DFT results

Q: What does PBEsol+U give for AgAl4Cu3O8 (R-3m) (remark: doubtful: it includes the strain energy of another functional's geometry)?
A: The energy of mixing from CuAlO2 and AgAlO2 in the R-3m structure is 12.38 meV/atom.